Computed values

DFT-r2SCAN run on CuAu-I ordered In0.5Ga0.5As, +1.5% equibiaxial strain in (001) finished: strain energy Es = 3.339 meV/atom, mean in-plane stress (negative in compression) = 1.399 GPa
PBE0 run on CdHgTe2 [P-4m2] finished: computed lowest direct band-gap energy E_dir = 1.103 eV